Calculated properties

N vacancy near the Si3N4/polar-GaN interfaces, 6.0 Å deep in GaN from interface 2, the N-polar (000-1) face of GaN in contact with Si3N4, 4-fold Ga coordinated
functional: HSE06
remark: one site in one model; a metastable level; this method missed its lab check
vertical trap level above EV of GaN, charge state +2 → +1: 1.32 eV

a Ga vacancy near the interface of pseudomorphic Al0.5Ga0.5N on GaN(0001), 1.6 Å into the GaN from interface 2, the N face, (000-1), of GaN against Al0.5Ga0.5N, at a site bonded to 4 N
functional: HSE06
remark: one site in one model; a metastable level; the defect moves or rebonds away from this site; not converged with the cell's size; this method missed its lab check; includes rebonding
vertical trap level above EV of GaN, charge state +3 → +2: 2.09 eV
E_rel (q: +3 → +2, after the vertical transition): 1.06 eV
vertical trap level above EV of GaN, charge state +2 → +3: -0.06 eV
E_rel (q: +2 → +3, after the vertical transition): 1.09 eV
mass-weighted atomic displacement on charge capture or emission, ΔQ (+3/+2): 4.3 amu^½ Å

Ga vacancy near the GaN(1-100)/SiO2 interface, distance from interface 2 into GaN = 3.4 Å, 4 bonds to N
functional: HSE06
remark: one site in one model; a metastable level; a broken-symmetry spin state; this method missed its lab check
vertical trap level above EV of GaN, charge state +1 → 0: 1.14 eV
E_rel (q: +1 → 0, after the vertical transition): 0.40 eV
vertical trap level above EV of GaN, charge state 0 → +1: 0.35 eV
E_rel (q: 0 → +1, after the vertical transition): 0.39 eV
mass-weighted atomic displacement on charge capture or emission, ΔQ (+1/0): 1.8 amu^½ Å